crystal; symmetry; case; experiment; theory; remark; theoretical smallest valence-to-conduction band gap at the same k-point [eV]
Pb3Zr2Se7; I4/mmm, No. 139; -; -; DFT (r2SCAN); -; 0.720
wurtzite aluminum nitride; P6_3mc, No. 186; -; band gap 6.2 eV (2H, 300 K); RPBE+D3; -; 4.229
lanthanum orthophosphate (LaPO4); Cmcm, No. 63; -; LaPO4 (P21/c): band gap 8.7 eV; RPBE; -; 3.975
PbSnP2; R3m; +3% biaxial strain in the (0001) plane; -; PBE+D3(BJ); -; 0.302
ordered Sn0.25Si0.75; Pmn2_1, No. 31; +5.4% shear strain between [010] and [100]; -; DFT (LDA); doubtful: the gap is so narrow that the bands may be crossed or inverted; 0.210
scandium tantalate (ScTaO4); P-4m2, No. 115; -; -; DFT (r2SCAN); -; 3.398
ordered In0.5Al0.5P0.5Sb0.5; R3m, No. 160; +1% biaxial strain in the (0001) plane; -; hybrid DFT (HSE06); -; 0.615
Pb2SnI6; P-3m1, No. 164; -; -; HSE06@PBE; -; 2.516
ordered Hg0.25Zn0.75S; P3m1, No. 156; -; -; DFT-PBEsol; -; 0.662
GaScO3; R3c, No. 161; on the lattice of GaAlO3; -; DFT-PBE; -; 5.401
ordered Mg0.5Zn0.5Cl2; P-4m2, No. 115; +1% uniaxial strain along [110]; -; HSE06@PBE; -; 5.618
AlGaHfMoO8; Cm; +2.4% biaxial strain in the (010) plane; -; DFT (LDA); -; 1.859